According to PET-MAD-S 1.6 (machine-learned potential), Rh₅Sn₃ (space group Cmmm) has a shear modulus (Hill average) of 63.38 GPa, a Young's modulus (Hill average) of 168.2 GPa, a Poisson's ratio (Hill average) of 0.327, a longitudinal speed of sound in a polycrystal of 4.667 km/s, a transverse speed of sound in a polycrystal of 2.367 km/s and an elastic Debye temperature of 313.6 K. According to MACE-MPA-0 (machine-learned potential), Co₂Ni₂GaSb (space group P6̄m2) has a shear modulus (Hill average) of 27.47 GPa, a Young's modulus (Hill average) of 78.27 GPa, an elastic constant C11 of 236.7 GPa, an elastic constant C12 of 203.2 GPa, an elastic constant C13 of 96.09 GPa and an elastic constant C33 of 294.0 GPa. According to MACE-MPA-0 (machine-learned potential), Sc₃MoHf₃N₈ (space group R3̄m) has a shear modulus (Hill average) of 138.5 GPa, a Young's modulus (Hill average) of 340.6 GPa, an elastic constant C11 of 411.8 GPa, an elastic constant C12 of 122.2 GPa, an elastic constant C13 of 114.3 GPa and an elastic constant C33 of 369.9 GPa. According to PBEsol, LaBi₂O₄I (space group P4/mmm) has a shear modulus (Hill average) of 36.31 GPa, a Young's modulus (Hill average) of 92.20 GPa, an elastic constant C11 of 153.1 GPa, an elastic constant C12 of 72.29 GPa and an elastic constant C13 of 32.88 GPa. According to MACE-MPA-0 (machine-learned potential), Y₆CSb₂S₃ (space group C2/m) has a shear modulus (Hill average) of 32.15 GPa, a Young's modulus (Hill average) of 81.68 GPa, a Poisson's ratio (Hill average) of 0.270, a longitudinal speed of sound in a polycrystal of 4.498 km/s, a transverse speed of sound in a polycrystal of 2.523 km/s and an elastic Debye temperature of 288.8 K. According to PET-OMat-S (machine-learned potential), Ti₂Ru₃Ni₂Al₃ (space group P4mm) has a shear modulus (Hill average) of 96.63 GPa, a Young's modulus (Hill average) of 245.9 GPa, an elastic constant C11 of 308.4 GPa, an elastic constant C12 of 121.8 GPa, an elastic constant C13 of 108.5 GPa and an elastic constant C33 of 325.9 GPa. According to MACE-MPA-0 (machine-learned potential), Co₂Ag₃Al₂ (space group C2/m) has a shear modulus (Hill average) of 37.85 GPa, a Young's modulus (Hill average) of 101.4 GPa, a Poisson's ratio (Hill average) of 0.339, a longitudinal speed of sound in a polycrystal of 4.408 km/s, a transverse speed of sound in a polycrystal of 2.175 km/s and an elastic Debye temperature of 296.9 K. At the PET-MAD-S 1.6 (machine-learned potential) level, CaPdInGe (space group R3m) shows a shear modulus (Hill average) of 17.24 GPa, a Young's modulus (Hill average) of 47.01 GPa, an elastic constant C11 of 103.5 GPa, an elastic constant C12 of 76.07 GPa, an elastic constant C13 of 35.86 GPa and an elastic constant C33 of 60.12 GPa. At the MACE-MPA-0 (machine-learned potential) level, Ti₁₃Fe₃ (space group Amm2) shows a shear modulus (Hill average) of 36.31 GPa, a Young's modulus (Hill average) of 98.76 GPa, a Poisson's ratio (Hill average) of 0.360, a longitudinal speed of sound in a polycrystal of 5.590 km/s, a transverse speed of sound in a polycrystal of 2.616 km/s and an elastic Debye temperature of 352.1 K. According to r2SCAN, LiNbRhIn (space group F4̄3m) (lattice parameters set to LiNbRhAl values) has a shear modulus (Hill average) of 92.69 GPa, a Young's modulus (Hill average) of 244.0 GPa, an elastic constant C11 of 301.2 GPa, an elastic constant C12 of 181.1 GPa and an elastic constant C44 of 124.0 GPa. At the PET-OMat-S (machine-learned potential) level, CaZrWO₆ (space group P312) shows a shear modulus (Hill average) of 46.48 GPa, a Young's modulus (Hill average) of 120.3 GPa, an elastic constant C11 of 235.0 GPa, an elastic constant C12 of 120.8 GPa, an elastic constant C13 of 49.65 GPa and an elastic constant C33 of 95.08 GPa. According to SevenNet-0 (machine-learned potential), CaLaFe₄Ge₄ (space group P4/mmm) has a shear modulus (Hill average) of 22.73 GPa, a Young's modulus (Hill average) of 58.75 GPa, an elastic constant C11 of 96.47 GPa, an elastic constant C12 of 49.84 GPa, an elastic constant C13 of 36.45 GPa and an elastic constant C33 of 41.59 GPa. At the MACE-MPA-0 (machine-learned potential) level, InGa₃P₂Sb₂ (space group Cmm2) (lattice parameters set to InAl₃P₂Sb₂ values) shows a shear modulus (Hill average) of 27.50 GPa, a Young's modulus (Hill average) of 71.66 GPa, a Poisson's ratio (Hill average) of 0.303, a longitudinal speed of sound in a polycrystal of 4.413 km/s, a transverse speed of sound in a polycrystal of 2.346 km/s and an elastic Debye temperature of 262.9 K. According to PET-OMat-S (machine-learned potential), FeMn₂TiO₆ (space group R3) has a shear modulus (Hill average) of 61.32 GPa, a Young's modulus (Hill average) of 162.4 GPa, an elastic constant C11 of 277.6 GPa, an elastic constant C12 of 123.2 GPa, an elastic constant C13 of 97.36 GPa and an elastic constant C33 of 211.0 GPa. According to rVV10, SnHfSSe₃ (space group Pm) has a shear modulus (Hill average) of 15.48 GPa, a Young's modulus (Hill average) of 39.41 GPa and a Poisson's ratio (Hill average) of 0.273. At the HSE06 level, LuSbO4 (space group I41/amd) (on the lattice of LuVO4) shows a shear modulus (Hill average) of 55.85 GPa, a Young's modulus (Hill average) of 154.1 GPa, an elastic constant C11 of 338.6 GPa, an elastic constant C12 of 101.0 GPa, an elastic constant C13 of 159.8 GPa and an elastic constant C33 of 448.0 GPa.